Simulation summary

With r2SCAN+rVV10 with HSE06 band edges, we obtain for MgF2(110) [P42/mnm]/MoTe2(0001) [P63/mmc], fit 2 a valence offset (film less substrate) of -6.35 eV and a conduction offset (film less substrate) of 2.07 eV.
Calculations on PbClF(001) [P4/nmm]/KErS2(0001) [R-3m] with r2SCAN+rVV10 with HSE06 band edges (remark: 4f levels left out) yield a valence offset (film less substrate) of -4.26 eV and a conduction offset (film less substrate) of -3.17 eV.
With r2SCAN+rVV10 with HSE06 band edges, we obtain for RbLaO2(0001) [R-3m]/Bi2O2Se(101) [I4/mmm] a valence offset (film less substrate) of 0.812 eV and a conduction offset (film less substrate) of 4.61 eV.
With r2SCAN+rVV10 with HSE06 band edges, we obtain for K2O(110) [Fm-3m]/CsPbCl3(110) [Pm-3m] a valence offset (film less substrate) of 0.456 eV and a conduction offset (film less substrate) of 2.12 eV.
Calculations on Fm-3m NaBr(110) on I-42d CdSiAs2(101) with r2SCAN+rVV10 with HSE06 band edges yield a valence offset (film less substrate) of -2.21 eV and a conduction offset (film less substrate) of 1.67 eV.
Calculations on P-3m1 MgCl2(0001) on F-43m GaSb(110) with r2SCAN+rVV10 with HSE06 band edges yield a valence offset (film less substrate) of -4.42 eV and a conduction offset (film less substrate) of 1.97 eV.
Calculations on BeF2(10-10) [P3121]/HfO2(110) [Fm-3m] with r2SCAN+rVV10 with HSE06 band edges yield a valence offset (film less substrate) of -3.62 eV and a conduction offset (film less substrate) of 2.01 eV.
Calculations on CdTe(110) [F-43m]/PtS(110) [P42/mmc] with r2SCAN+rVV10 with HSE06 band edges yield a valence offset (film less substrate) of 0.171 eV and a conduction offset (film less substrate) of -0.104 eV.
Calculations on Pm-3m KTaO3(110) on Cmm2 V2MoO8(010) with r2SCAN+rVV10 with HSE06 band edges yield a valence offset (film less substrate) of -0.476 eV and a conduction offset (film less substrate) of 1.01 eV.
Calculations on Fm-3m K2Te(111) on P42/ncm AuBr(001) with r2SCAN+rVV10 with HSE06 band edges yield a valence offset (film less substrate) of 1.03 eV and a conduction offset (film less substrate) of 1.31 eV.
With r2SCAN+rVV10 with HSE06 band edges, we obtain for KCl(100) [Fm-3m]/InAs(100) [F-43m] a valence offset (film less substrate) of -3.57 eV and a conduction offset (film less substrate) of 2.73 eV.
With r2SCAN+rVV10 with HSE06 band edges, we obtain for AgCl(110) [Fm-3m]/LaTaO4(100) [P21/c] a valence offset (film less substrate) of 1.60 eV and a conduction offset (film less substrate) of -1.04 eV.
With r2SCAN+rVV10 with HSE06 band edges, we obtain for F-43m ZnSe(110) on Amm2 KNbO3(100), fit 4 a valence offset (film less substrate) of 2.20 eV and a conduction offset (film less substrate) of 1.25 eV.
With r2SCAN+rVV10 with HSE06 band edges, we obtain for CaTe(100) [Fm-3m]/GeAsSe(001) [Pnna] a valence offset (film less substrate) of 1.31 eV and a conduction offset (film less substrate) of 1.06 eV.
Calculations on AlInP2(100) [P-4m2] [zincblende (110)]/InN(11-20) [P63mc] with r2SCAN+rVV10 with HSE06 band edges yield a valence offset (film less substrate) of 0.991 eV and a conduction offset (film less substrate) of 2.49 eV.
With r2SCAN+rVV10 with HSE06 band edges, we obtain for SrO(100) [Fm-3m]/LaAlO3(10-14) [R-3c], fit 2 a valence offset (film less substrate) of 1.25 eV and a conduction offset (film less substrate) of 0.778 eV.